First-principles data

| formula | space group | system | theory | N(E) within ~0.4 eV of E_F [states/eV per atom] |
|---|---|---|---|---|
| ordered La7In0.5Al0.5 | P4/mmm | neutral In self-interstitial, periodic cell with 32 atoms | PBEsol | 1.293 |